Simulation summary

compound & space group & system & functional & electronic density of states near the Fermi level (within about 0.4 eV) [states/eV per atom] \\
\hline
V2Mo2Al3 & R-3m & - & HSE06 & 0.477 \\
Ti$_{2}$ZnN MAX phase & - & substitutional H impurity at the N site (H$_{\mathrm{N}}$), 1 out of 8 & MS-PBEl & 0.586 \\
orthorhombic Mo$_{4}$Pt$_{3}$Ag & Cmm2 & - & HSE06 & 0.496 \\
orthorhombic Ti$_{2}$VGe$_{6}$ & C222 & - & HSE06 & 0.313 \\
monoclinic Au$_{4}$InSb & P2/c & neutral In-on-Au antisite defect (In$_{\mathrm{Au}}$) (site 2 of 2), 24-atom simulation cell & r2SCAN+D4+SOC & 0.345 \\
PtCu3 & Pm-3m & Sn substituting for Pt, 1 in 8 & MS-PBEl & 0.316 \\
Rh4NiIn5 & P4/mmm & Al substituting for In (site 1 of 3), 1 in 20 & PBEsol & 0.454 \\
tetragonal NiAl$_{2}$ & I4/mmm & - & BEEF-vdW & 0.387 \\